Simulation summary

We ran PBEsol on rock-salt scandium arsenide (-2% (001) biaxial strain) and found that its ρ is 5.203 g/cc, its average nearest-neighbour interatomic distance is 2.651 Å, its shortest As nearest-neighbour distance is 2.651 Å, its largest As–ligand distance in the first coordination shell is 2.722 Å and its (001) out-of-plane strain is 0.605 %.